Calculations on WTaS4 (P-6m2) with PBE+D3(BJ) yield a density of 7.542 g/cm³, a mean distance to the nearest neighbour of 2.437 Å, a lattice constant a of 3.228 Å, a lattice constant c of 12.03 Å and a mean distance from the Ta site to its 6 nearest neighbours of 2.452 Å.
Calculations on SrRuSe3 (Pm-3m) with PBE yield a density of 5.724 g/cm³, a mean distance to the nearest neighbour of 2.696 Å, a lattice constant a of 4.980 Å and a mean distance from the Se site to its 2 nearest neighbours of 2.490 Å.
Calculations on ZrTe (F-43m) with PBEsol yield a density of 5.507 g/cm³, a mean distance to the nearest neighbour of 2.778 Å, a lattice constant a of 6.415 Å and a shortest distance from Zr to another atom of 2.778 Å.
Calculations on MgCu2PbTe4 (I-4) with PBE yield a density of 5.686 g/cm³, a mean distance to the nearest neighbour of 2.675 Å, a lattice constant a of 6.327 Å, a lattice constant c of 12.68 Å and a mean distance from the Pb site to its 4 nearest neighbours of 2.989 Å.
With PBEsol, we obtain for CuInO2 (Cmc21) (at 2.5 GPa) a density of 6.830 g/cm³, a mean distance to the nearest neighbour of 2.016 Å and a mean distance from the In site to its 4 nearest neighbours of 2.112 Å.
With PBEsol, we obtain for CdCu (P4mm) a density of 9.431 g/cm³, a mean distance to the nearest neighbour of 2.636 Å, a lattice constant a of 3.047 Å and a mean distance from the Cd site to its first shell of neighbours of 2.876 Å.
Calculations on Co2MnTi (Fm-3m) with PBEsol yield a density of 7.713 g/cm³, a mean distance to the nearest neighbour of 2.489 Å, a lattice constant a of 5.749 Å and a mean distance from the Ti site to its 8 nearest neighbours of 2.489 Å.
With PBE, we obtain for CoPtCu2Al8 (C222) a density of 5.518 g/cm³, a mean distance to the nearest neighbour of 2.509 Å, a lattice constant a of 4.911 Å, a lattice constant b of 8.579 Å, a lattice constant c of 8.528 Å and a mean distance from the Co site to its 10 nearest neighbours of 2.512 Å.